Computed values

Calculations on Ni adatom on Si-terminated NiSi2(111) at an Si precoverage of 10.4 nm⁻² (1.15 nm² surface supercell) with rev-vdW-DF2 yield a shortest Ni–Si bond length between adsorbate and surface of 2.32 Å.